- Ag6Sr2Ba (P6/mmm): r2SCAN lattice parameter a 8.288 Å, lattice constant c 4.195 Å
- MoTaN (R3m): HSE06 (remark: doubtful: it includes the strain energy of another functional's geometry) ΔE_f -0.5 eV per atom
- TaHf2Se4Te2 (C2/m), ultrathin sheet, layer count 1: r2SCAN electronic density of states near the Fermi level (within about 0.2 eV) 0.358 states/eV per atom
- SnRhY2 (010) surface (P2_1/m), thickness t = 7.7 Å: r2SCAN+SOC vacuum work function 3.4 eV
- WVNb2 (P4/mmm), neutral Nb vacancy defect, 32-atom supercell: BEEF-vdW (remark: not the ground state; doubtful) electronic density of states near the Fermi level (within about 0.4 eV) 1.251 states/eV per atom
- Pd16Se7 (I-43m): SG4 electronic density of states near the Fermi level (within about 0.4 eV) 0.617 states/eV per atom
- TaCs2Br6 (0001) surface (P-3m1), thickness t = 18.8 Å: HSE06 vacuum work function 3.4 eV
- In8Se7S (P3m1), neutral Se vacancy defect (site 7 of 7), 48 atoms per supercell, pure elements as reference: rVV10 formation enthalpy 2.2 eV
- ReNb3Se8, ultrathin sheet: r2SCAN electronic density of states near the Fermi level (within about 0.4 eV) 0.288 states/eV per atom, maximum site-projected spin moment 0.398 Bohr magnetons
- Al2MoTi (Imm2): WC electronic density of states near the Fermi level (within about 0.2 eV) 0.730 states/eV per atom, Fermi-surface average of v_F 2.576 10⁵ m/s
- GaCoRhMn (110) surface (F-43m), thickness t = 4.1 Å: PBEsol vacuum work function 4.7 eV
- cubic BAs, Mn replacing B, 1/27 substitution: PBEsol (remark: doubtful: the moment doesn't fit the electron count, so bands are partly filled on this k-mesh) cell spin magnetic moment 3.852 Bohr magnetons, maximum site-projected spin moment 3.088 Bohr magnetons
- SbAs3Se8 (Cm): HSE06+D3(BJ) (remark: doubtful: it includes the strain energy of another functional's geometry) mixing energy relative to AsSe2 and SbSe2 in the C2/m structure 9.756 meV atom⁻¹
- GeGa2O4 (Ama2), H replacing O (site 1 of 3), 1/24 substitution: r2SCAN0 calculated max. energy gap near E_F 2.349 eV, calculated occupied-unoccupied gap 2.340 eV, cell spin magnetic moment 1 Bohr magnetons, maximum site-projected spin moment 0.082 Bohr magnetons
- Ba4Cu8Te5Se3 (Pm): PBEsol ΔE_f -0.8 eV per atom
- Ti3Ta2C5 (R-3m), Ge replacing C (next to 6 Ti), 1/20 substitution: r2SCAN lattice parameter a 3.136 Å, lattice constant c 38.25 Å, avg. dopant–NN distance (6 neighbors) 2.361 Å, ΔV_atom/V_atom 2.823 %